Calculated properties

Calculations on LiSb3O4Br2 (No. 38) with r²SCAN yield a cell volume per atom of 17.6 Å³/atom.
Calculations on BaZnSi2 (No. 62) with r²SCAN yield a cell volume per atom of 22.5 Å³/atom.
Calculations on Ba2IrAu3Sn4 (P-4m2) with r²SCAN yield a cell volume per atom of 25.6 Å³/atom.
With r²SCAN, we obtain for Sc2Pt2In (No. 127) a cell volume per atom of 19.0 Å³/atom.